Interstitial Pt in theta-Al2O3 (C2/m, #12) (in the most stable geometry along its diffusion pathway) was studied in HSE06 (remark: a rival form or path lies close; not checked against measurements), where its ΔV_rel (q = +2, E_F = E_V) equals 24.3 Å3 and its trace of the relaxation volume tensor for q = +2, E_F at the CBM equals 38.8 Å3.

A La–F defect pair (La_{Hf}–F_{O}) in HfO2 (Pca21, #29) (most favourable atomic arrangement for each defect charge) was studied in HSE06 (remark: not checked against measurements), where its relaxation volume in charge state 0 equals 13.8 Å3, its biaxial strain coefficient of the formation energy, (001) plane, tensile strain positive, charge state q = 0 equals -259 meV/% and its strain coefficient of the formation energy for uniaxial stress along [100], tension positive, charge state q = 0 equals -82 meV/%.

Within r2SCAN, interstitial Co in 3C-SiC (F-43m) (in the lowest form on its migration path) (remark: not checked against measurements) is found to have a ΔV_rel (q = +1, E_F = E_V) of 9.7 Å3 and a trace of the relaxation volume tensor for q = +1, E_F at the CBM of 9.3 Å3.

A S–Ca defect pair (S_{N}–Ca_{Ga}) in α-GaN (most favourable atomic arrangement for each defect charge) was studied in r2SCAN (remark: not checked against measurements), where its relaxation volume in charge state 0 equals 22.4 Å3, its biaxial strain coefficient of the formation energy, (001) plane, tensile strain positive, charge state q = 0 equals -527 meV/% and its strain coefficient of the formation energy for uniaxial stress along [100], tension positive, charge state q = 0 equals -178 meV/%.

A P–N defect pair (P_{In}–N_{P}) in zinc-blende InP (most favourable atomic arrangement for each defect charge) was studied in HSE06, where its relaxation volume in charge state 0 equals -27.6 Å3, its biaxial strain coefficient of the formation energy, (001) plane, tensile strain positive, charge state q = 0 equals 111 meV/%, its strain sensitivity of the defect formation energy under [110] uniaxial tensile stress, signed minimum over orientations (q = 0) equals -11 meV/% and its strain sensitivity of the defect formation energy under [110] uniaxial tensile stress, signed maximum over orientations (q = 0) equals 121 meV/%.

Within HSE06, a Cr–Ga defect pair (Cr_{i}–Ga_{Si}) in c-Si (most favourable atomic arrangement for each defect charge) is found to have a ΔV_rel (q = +1, E_F = E_V) of 11.4 Å3, a trace of the relaxation volume tensor for q = +1, E_F at the CBM of 8.5 Å3, a min. slope of formation energy vs. (001) biaxial tensile strain across orientational variants of the defect, q = +1, E_F = VBM of -108 meV/%, a max. slope of formation energy vs. (001) biaxial tensile strain across orientational variants of the defect, q = +1, E_F = VBM of -48 meV/%, a strain derivative of the defect formation energy for uniaxial stress along [110] (tensile strain positive), charge state +1, E_F at the VBM, minimum over defect orientations of -58 meV/% and a maximum strain derivative of the defect formation energy over orientations, uniaxial tension along [110], charge state +1, Fermi level at the VBM of -7 meV/%.

A F–Mg defect pair (F_{i}–Mg_{Si}) in quartz (SiO2) (P3221, #154) (most favourable atomic arrangement for each defect charge) was studied in r2SCAN (remark: not checked against measurements), where its ΔV_rel (q = -2, E_F = E_V) equals 22.4 Å3 and its trace of the relaxation volume tensor for q = -2, E_F at the CBM equals -7.4 Å3.